Computed values

## Cs2Te3 [Immm]
TASK results
calculated direct band gap: 1.255 eV

## SrTcO3 [C2/m], (100) surface, 6.1 Å film
HSE results
ionisation energy: 3.9 eV

## In2AcRbBr6 [#146]
TASK results
calculated largest spacing between adjacent energy levels near the Fermi level: 4.889 eV
calculated E_LUMO − E_HOMO: 4.889 eV

## ordered In0.5Al0.5S(100) surface [#140], 7.8-Å-thick slab
GGA-PBEsol results
surface energy γ: 0.1 J/m^2